Task: estimate the rev-vdW-DF2//r2SCAN+rVV10 result for the reaction HF(g) → F(surface) + 1/2 H2(g) on initially clean Cu(110) after adsorption of 5.6 F atoms per nm² (0.72 nm² surface cell) (remark: r2SCAN+rVV10 missed its lab check).
Answer: mean reaction energy (from zero up to this coverage) -0.39 eV

Task: estimate the scalar-relativistic ωB97M-V result for a free pair of neutral aluminum and niobium atoms (lowest unrestricted SCF solution located) (remark: unlike r2SCAN's).
Answer: net number of unpaired spins (2 Å apart) 4